Calculated properties

Crystal  Method  Remark  Result
OSiO adsorbed on the Si-terminated CoSi2(111) surface  rev-vdW-DF2  -  d(O_ads–Si_surf), shortest 1.73 angstrom; d(Si_ads–Co_surf), shortest 2.24 angstrom; shortest Si-Si bond length at the adsorbate/surface interface 2.40 angstrom; O–Si bond length in the adsorbate 1.66 angstrom
SiI3OC(CH3)(CHC(CH3)(O)) adsorbed on Si-terminated NiSi2(111)  rev-vdW-DF2  a lower, chelated state may have been missed  d(O_ads–Si_surf), shortest 1.70 angstrom; d(C_ads–Si_surf), shortest 2.00 angstrom; longest C–C bond in the adsorbed species 1.52 angstrom; length of the longest C-O bond within the adsorbed species 1.46 angstrom; O–Si bond length in the adsorbate 1.63 angstrom; length of the longest Si-I bond within the adsorbed species 2.47 angstrom